r2SCAN predicts that TaC (tantalum carbide) in Fm-3m (in shear on (111) along [11-2], other stresses relaxed) has a shear-induced dilatation at 1.4% shear strain of 0.0 %, a shear-induced dilatation at 3.5% shear strain of 0.1 %, a shear-induced dilatation at 7% shear strain of 0.4 % and a shear-induced dilatation at 10.5% shear strain of 0.9 %.

r²SCAN+rVV10 gives BN in P63/mmc (layered hexagonal structure, in shear on (10-10) along [-12-10], other stresses relaxed) (remark: past the first instability in r2SCAN+rVV10) a shear-induced dilatation at 3.5% shear strain of 0.0 %, a shear-induced dilatation at 7% shear strain of -0.1 %, a shear-induced dilatation at 10.5% shear strain of -0.3 %, a shear-induced dilatation at 14% shear strain of -0.4 %, a shear-induced dilatation at 17.5% shear strain of -0.4 % and a shear-induced dilatation at 21% shear strain of -0.6 %.

r2SCAN gives RuSi (ruthenium silicide) in Pm-3m (in shear on (123) along [-1-11], other stresses relaxed) a shear-induced dilatation at 1.4% shear strain of 0.0 %, a shear-induced dilatation at 3.5% shear strain of 0.1 %, a shear-induced dilatation at 7% shear strain of 0.4 %, a shear-induced dilatation at 10.5% shear strain of 0.9 % and a shear-induced dilatation at 14% shear strain of 1.4 %.

r2SCAN gives Ni3Sn4 in C2/m (Ni3Sn4-type structure, axes b < c < a, β = 105°, in shear on (010) along [001], other stresses relaxed) a shear-induced dilatation at 1.4% shear strain of 0.0 %, a shear-induced dilatation at 3.5% shear strain of 0.1 %, a shear-induced dilatation at 7% shear strain of 0.2 %, a shear-induced dilatation at 10.5% shear strain of 0.5 %, a shear-induced dilatation at 14% shear strain of 1.0 % and a shear-induced dilatation at 17.5% shear strain of 1.6 %.

r2SCAN predicts that InAs (indium arsenide) in F-43m (under a constant hydrostatic tension of 2 GPa, in shear on (111) along [11-2], other stresses relaxed, stress and strain counted from the hydrostatic state) has a shear-induced dilatation at 21% shear strain of -1.2 %, a shear-induced dilatation at 24.5% shear strain of -1.7 %, a shear-induced dilatation at 28% shear strain of -2.3 %, a shear-induced dilatation at 31.5% shear strain of -3.0 %, a shear-induced dilatation at 35% shear strain of -3.7 % and a shear-induced dilatation at 38.5% shear strain of -4.7 %.

r2SCAN gives WC (tungsten carbide) in P-6m2 (WC-type structure, in biaxial tension in (0001), equal strains in the plane, free along its normal) a ΔV/V_0 at 0.8% biaxial strain of 1.3 %, a ΔV/V_0 at 2% biaxial strain of 3.3 %, a ΔV/V_0 at 4% biaxial strain of 6.8 %, a ΔV/V_0 at 6% biaxial strain of 10.3 %, a ΔV/V_0 at 8% biaxial strain of 13.9 % and a ΔV/V_0 at 10% biaxial strain of 17.6 %.

r2SCAN predicts that ZnO (zinc oxide) in P63mc (wurtzite structure, in compression along [0001], other stresses relaxed) has a relative volume change at 0.8% compressive strain of -0.3 %, a relative volume change at 2% compressive strain of -0.7 %, a relative volume change at 4% compressive strain of -1.3 %, a relative volume change at 6% compressive strain of -2.0 %, a relative volume change at 8% compressive strain of -2.7 % and a relative volume change at 8.8% compressive strain of -2.9 %.

r2SCAN predicts that SiC in F-43m (under a constant hydrostatic tension of 2 GPa, in tension along [100], other stresses relaxed, stress and strain counted from the hydrostatic state) has a relative change in volume ΔV/V_0 under 30% tensile strain of 26.8 %, a relative change in volume ΔV/V_0 under 32.5% tensile strain of 30.1 %, a relative change in volume ΔV/V_0 under 35% tensile strain of 32.9 %, a relative change in volume ΔV/V_0 under 37.5% tensile strain of 35.8 % and a relative change in volume ΔV/V_0 under 40% tensile strain of 38.2 %.

r2SCAN predicts that CaO (calcium oxide) in Fm-3m (in shear on (110) along [1-10], other stresses relaxed) has a shear-induced dilatation at 1.4% shear strain of 0.0 %, a shear-induced dilatation at 3.5% shear strain of 0.2 %, a shear-induced dilatation at 7% shear strain of 0.8 % and a shear-induced dilatation at 10.5% shear strain of 1.8 %.

r2SCAN gives NbAl3 intermetallic in I4/mmm (D022 structure, in uniaxial strain normal to (100), lateral lattice held) (remark: past the first instability in r2SCAN) a relative change in volume ΔV/V_0 under 18% tensile strain of 18.0 %, a relative change in volume ΔV/V_0 under 21% tensile strain of 21.0 %, a relative change in volume ΔV/V_0 under 24% tensile strain of 24.0 %, a relative change in volume ΔV/V_0 under 27% tensile strain of 27.0 % and a relative change in volume ΔV/V_0 under 30% tensile strain of 30.0 %.

r2SCAN gives an ordered alloy with P on 1 of 8 N sites in TiN (titanium nitride) in Fm-3m (neutral Ti8N7P cell of symmetry Fm-3m, in tension along [100], other stresses relaxed) a relative change in volume ΔV/V_0 under 15% tensile strain of 10.1 %, a relative change in volume ΔV/V_0 under 17.5% tensile strain of 11.8 % and a relative change in volume ΔV/V_0 under 20% tensile strain of 13.6 %.

r2SCAN gives an ordered alloy with Mn on 1 of 8 Ga sites in GaAs (gallium arsenide) in F-43m (neutral Ga7MnAs8 cell of symmetry F-43m, in tension along [111], other stresses relaxed) a relative change in volume ΔV/V_0 under 15% tensile strain of 10.0 %, a relative change in volume ΔV/V_0 under 16.6% tensile strain of 11.4 %, a relative change in volume ΔV/V_0 under 17.5% tensile strain of 12.3 %, a relative change in volume ΔV/V_0 under 18.8% tensile strain of 13.5 % and a relative change in volume ΔV/V_0 under 20% tensile strain of 14.9 %.

r2SCAN predicts that an ordered alloy with N on 1 of 16 Si sites in Si in Fd-3m (neutral Si15N cell of symmetry R3m, in shear on (111) along [11-2], other stresses relaxed) (remark: the structure may change to another form before the highest stress; the cell distorts with no load, and only one orientation of that was followed) has a shear-induced dilatation at 37.6% shear strain of -5.2 %.

r2SCAN predicts that Ti5Si3 in P63/mcm (Mn5Si3-type structure, in tension along [10-10], other stresses relaxed) has a relative change in volume ΔV/V_0 under 1% tensile strain of 0.5 %, a relative change in volume ΔV/V_0 under 2.5% tensile strain of 1.3 %, a relative change in volume ΔV/V_0 under 5% tensile strain of 2.8 %, a relative change in volume ΔV/V_0 under 7.5% tensile strain of 4.2 %, a relative change in volume ΔV/V_0 under 10% tensile strain of 5.7 % and a relative change in volume ΔV/V_0 under 12.5% tensile strain of 7.1 %.

r2SCAN gives Pt2Si (platinum silicide) in I4/mmm (in shear on (011) along [100], other stresses relaxed) a shear-induced dilatation at 1.4% shear strain of 0.0 %, a shear-induced dilatation at 3.5% shear strain of 0.1 %, a shear-induced dilatation at 5.2% shear strain of 0.2 %, a shear-induced dilatation at 6.1% shear strain of 0.3 %, a shear-induced dilatation at 7% shear strain of 0.3 % and a shear-induced dilatation at 7.9% shear strain of 0.4 %.

r2SCAN gives Ti2AlN (titanium aluminum nitride) in P63/mmc (MAX-phase structure, in tension along [2-1-10], other stresses relaxed) a relative change in volume ΔV/V_0 under 1% tensile strain of 0.6 %, a relative change in volume ΔV/V_0 under 2.5% tensile strain of 1.5 %, a relative change in volume ΔV/V_0 under 5% tensile strain of 3.0 %, a relative change in volume ΔV/V_0 under 7.5% tensile strain of 4.4 %, a relative change in volume ΔV/V_0 under 10% tensile strain of 5.7 % and a relative change in volume ΔV/V_0 under 12.5% tensile strain of 7.2 %.